First-principles data

Formula & Symmetry & Theory & Result \\
\hline
cubic Co$_6$NiRuSi$_{16}$ & Fm$\bar{3}$m & PBEsol & density of states within about 0.4 eV of the Fermi level 0.331 states/eV per atom; energy of mixing from Co3NiSi8 and Co3RuSi8 in the Pm-3m structure 1.252 meV/atom \\
Ge3C & C2/m & r2SCAN+SOC & density of states within about 0.4 eV of the Fermi level 0.058 states/eV per atom \\